{"formula": "Sc2ZrCu3", "sg": "P4/mmm", "xc": "MACE-MPA-0 (machine-learned potential)", "remark": "without LO-TO splitting", "highest zone-center phonon frequency [cm⁻¹]": 168}
{"formula": "TaVN2", "sg": "Pmm2", "xc": "optPBE-vdW", "volume [Å³ per atom]": 10.0}
{"formula": "AsCl2Br", "sg": "P1", "case": "under 6 GPa pressure", "xc": "r2SCAN+D3(BJ)", "volume [Å³ per atom]": 23.4}
{"formula": "CaPdAlSi2", "sg": "I-4m2", "xc": "SevenNet-0 (machine-learned potential)", "remark": "without LO-TO splitting", "highest zone-center phonon frequency [cm⁻¹]": 370}